Calculated properties

## Sc$_8$AgGa$_2$ (110) (No. 12), 8.9 Å thick film
DFT (PBEsol) results
average nearest-neighbor distance: 2.754 Å
slab thickness d between the centres of the outermost atoms: 8.407 Å
shortest interatomic distance: 2.708 Å

## SnPtS$_3$Se (No. 8), isolated sheet, 1 monolayer
r2SCAN+D3(BJ) results
average nearest-neighbor distance: 2.458 Å
thickness between the outermost atoms: 3.132 Å
lattice constant a: 3.637 Å
unit-cell parameter b: 12.50 Å

## SrIn2Bi (Pmmn), (100) surface, 9.7 Å film
r2SCAN meta-GGA results
average nearest-neighbor distance: 3.152 Å
slab thickness d between the centres of the outermost atoms: 7.454 Å
shortest interatomic distance: 3.003 Å

## Fe$_8$Co (110) (No. 139), 11.9 Å thick film
r2SCAN meta-GGA results
average nearest-neighbor distance: 2.450 Å
slab thickness d between the centres of the outermost atoms: 10.10 Å
shortest interatomic distance: 2.416 Å

## LaBS$_3$ (100) (No. 11), 20.1 Å thick film
HSE06 hybrid DFT results
average nearest-neighbor distance: 2.024 Å
slab thickness d between the centres of the outermost atoms: 18.59 Å
shortest interatomic distance: 1.791 Å

## zeta-Fe2N-type CV$_2$ (001), 12.5 Å thick film
r2SCAN meta-GGA results
average nearest-neighbor distance: 1.983 Å
slab thickness d between the centres of the outermost atoms: 10.96 Å
shortest interatomic distance: 1.948 Å

## In2Ga2AlSb5 (I-4m2), (100) surface, 8.9 Å film
HSE06 hybrid DFT results
average nearest-neighbor distance: 2.694 Å
slab thickness d between the centres of the outermost atoms: 7.505 Å
shortest interatomic distance: 2.633 Å

## Ti$_5$C$_4$O (001) (No. 71), 22.8 Å thick film
r2SCAN meta-GGA results
average nearest-neighbor distance: 2.088 Å
slab thickness d between the centres of the outermost atoms: 21.29 Å
shortest interatomic distance: 1.995 Å

## Rb$_2$PoCl$_6$ (101) (No. 87), 11.9 Å thick film
HSE06 hybrid DFT results
average nearest-neighbor distance: 2.773 Å
slab thickness d between the centres of the outermost atoms: 9.060 Å
shortest interatomic distance: 2.580 Å

## Ru3Co (P63/mmc), (10-10) surface, 13.7 Å film
DFT (PBEsol) results
average nearest-neighbor distance: 2.544 Å
slab thickness d between the centres of the outermost atoms: 12.00 Å
shortest interatomic distance: 2.516 Å

## Ba2CaBiO6 (R-3), (11-20) surface, 12.3 Å film
r2SCAN meta-GGA results
average nearest-neighbor distance: 2.210 Å
slab thickness d between the centres of the outermost atoms: 11.20 Å
shortest interatomic distance: 2.018 Å

## IrCo$_2$Pt (10$\bar{1}$0) (No. 166), 7.6 Å thick film
r2SCAN meta-GGA results
average nearest-neighbor distance: 2.514 Å
slab thickness d between the centres of the outermost atoms: 6.971 Å
shortest interatomic distance: 2.415 Å

## V2Pt (Fmmm), (001) surface, 17.6 Å film
r2SCAN meta-GGA results
average nearest-neighbor distance: 2.653 Å
slab thickness d between the centres of the outermost atoms: 15.77 Å
shortest interatomic distance: 2.653 Å

## NiV$_2$Se$_6$ (No. 12), isolated sheet, 1 monolayer
r2SCAN+D3(BJ) results
average nearest-neighbor distance: 2.389 Å
thickness between the outermost atoms: 3.658 Å
lattice constant a: 3.218 Å
unit-cell parameter b: 17.96 Å

## NaLiTe (010) (No. 62), 9.1 Å thick film
HSE06 hybrid DFT results
average nearest-neighbor distance: 2.821 Å
slab thickness d between the centres of the outermost atoms: 6.876 Å
shortest interatomic distance: 2.692 Å

## MnPdP (P4/nmm), (100) surface, 7.3 Å film
r2SCAN meta-GGA results
average nearest-neighbor distance: 2.355 Å
slab thickness d between the centres of the outermost atoms: 6.091 Å
shortest interatomic distance: 2.341 Å

## CaPtGa$_2$, slab model of the (010) surface, ~10 Å thick, outermost Ca replaced by Ba
DFT (PBEsol) results
average nearest-neighbor distance: 2.687 Å
thickness between the outermost atoms: 9.513 Å
minimum distance d$_{min}$ from a substitution site to any atom in the rest of the slab: 3.266 Å

## Sb$_6$STe$_8$ (No. 8), isolated sheet, 2-layer slab
HSE06+D3 results
average nearest-neighbor distance: 2.911 Å
thickness between the outermost atoms: 17.70 Å
mean spacing of neighbouring layers: 10.31 Å

## La$_3$Ir, slab model of the (100) surface, ~11 Å thick, outermost La replaced by Ce
DFT (PBEsol) results
average nearest-neighbor distance: 2.781 Å
thickness between the outermost atoms: 9.818 Å
minimum distance d$_{min}$ from a substitution site to any atom in the rest of the slab: 2.527 Å

## NiCu2Sn4 (C2/m), (010) surface, 6.2 Å film
r2SCAN meta-GGA results
average nearest-neighbor distance: 2.555 Å
slab thickness d between the centres of the outermost atoms: 4.319 Å
shortest interatomic distance: 2.506 Å

## Sc$_5$MnCu$_4$ (101) (No. 123), 12.5 Å thick film
DFT (PBEsol) results
average nearest-neighbor distance: 2.655 Å
slab thickness d between the centres of the outermost atoms: 11.72 Å
shortest interatomic distance: 2.543 Å

## V$_3$Ru (001) (No. 63), 6.3 Å thick film
r2SCAN meta-GGA results
average nearest-neighbor distance: 2.520 Å
slab thickness d between the centres of the outermost atoms: 4.150 Å
shortest interatomic distance: 2.506 Å

## ordered GaTe$_{0.5}$Se$_{0.5}$ (No. 12), isolated sheet, 2-layer slab
r2SCAN+D3(BJ) results
average nearest-neighbor distance: 2.489 Å
thickness between the outermost atoms: 13.40 Å
mean spacing of neighbouring layers: 8.376 Å

## Fe$_2$Co (110) (No. 139), 7.9 Å thick film
r2SCAN meta-GGA results
average nearest-neighbor distance: 2.401 Å
slab thickness d between the centres of the outermost atoms: 5.994 Å
shortest interatomic distance: 2.374 Å